Computed values

We ran r²SCAN+D3(BJ)-ATM on a (10-10)-oriented surface of BaRuV2O8 (barium ruthenium vanadium oxide) (#164) (4.8 Å thick layer) and found that its net magnetic moment is 0.17 μB/atom. When a (100)-oriented surface of CuNiO2 (copper nickel oxide) (#12) (12.1 Å thick layer) is calculated with r²SCAN+rVV10 (remark: doubtful), the net magnetic moment is 0.25 μB/atom. When the intermetallic Fe6Co(110) surface (#139) (5.9 Å thick layer) is calculated with PBEsol, the net magnetic moment is 2.45 μB/atom. We ran HSE06 on the intermetallic Co2Pt(100) surface (#12) (11.6 Å thick layer) and found that its net magnetic moment is 1.58 μB/atom. We ran HSE06 on the intermetallic FeCo4Pt(10-10) surface (#191) (10.4 Å thick layer) and found that its net magnetic moment is 1.91 μB/atom. When the (010) surface of HfCrSi (Pnma) (5.1 Å film) is calculated with r²SCAN+rVV10 (remark: doubtful: the run may have ended in a false, metastable or unconverged electronic or spin state), the net magnetic moment is 0.93 μB/atom. We ran PBEsol+SOC on LaPuBr6 (lanthanum plutonium bromide) (#147) and found that its net magnetic moment is 0.58 μB/atom. When the perovskite CrInO3(001) surface (7.7 Å thick layer) is calculated with HISS (remark: not the ground state), the net magnetic moment is 0.60 μB/atom. When the (110) surface of RuCo2Al (Fm-3m) (8.2 Å film) is calculated with r2SCAN, the net magnetic moment is 1.19 μB/atom. When the intermetallic Mn3Sn(0001) surface (#194) (4.2 Å thick layer) is calculated with r2SCAN, the net magnetic moment is 2.65 μB/atom. We ran optB86b-vdW on antiperovskite Mn4N (Pm-3m) and found that its net magnetic moment is 2.31 μB/atom. In the lab, Mn4N (Pm-3m) shows a saturation moment per atom of 0.192 μB (0 K). We ran r2SCAN on the intermetallic FeCoPt(11-20) surface (#187) (6.1 Å thick layer) and found that its net magnetic moment is 1.82 μB/atom. When intermetallic CePd2Al2In6 (#12) is calculated with HSE06, the net magnetic moment is 0.09 μB/atom. We ran AM05 on a thin film exposing the (001) face of intermetallic Ti5MoMn6 (t_film ≈ 12 Å, surface ∥ parent {110}_cubic) and found that its net magnetic moment is 0.27 μB/atom. When a thin film exposing the (11-20) face of VO (vanadium oxide) (thickness: approx. 9 Å) is calculated with r2SCAN (remark: doubtful: the cells may be in different spin or electronic states, so their differences needn't come from the stated change), the net magnetic moment is 0.64 μB/atom. When a (110) film of CoPt2Cu (about 8 Å thick, with Al for the outermost Co) is calculated with PBEsol, the net magnetic moment is 0.32 μB/atom. We ran PBEsol on the intermetallic Fe4Ni(10-11) surface (#166) (8.4 Å thick layer) and found that its net magnetic moment is 2.14 μB/atom. We ran LDA+U on a nanosheet of InSnCrF6 (indium tin chromium fluoride) (#143) (1L) and found that its net magnetic moment is 0.33 μB/atom. We ran PBEsol on intermetallic Mn3VCr3Ru (#47) (remark: doubtful) and found that its net magnetic moment is 0.44 μB/atom. We ran r2SCAN on the Ni2Co2GeSi3(110) surface (#42) (4.4 Å thick layer) and found that its net magnetic moment is 0.24 μB/atom. We ran r2SCAN on the intermetallic Ti3In2(10-11) surface (#166) (7.8 Å thick layer) and found that its net magnetic moment is 0.64 μB/atom. When CdMn2Br6 (C2/m) is calculated with TM, the net magnetic moment is 1.11 μB/atom. When Co2Ni2PdPt5Cu6 (P1) is calculated with LDA, the net magnetic moment is 0.30 μB/atom. We ran r²SCAN+rVV10 on intermetallic MgMnAu2 (#225) and found that its net magnetic moment is 1.08 μB/atom.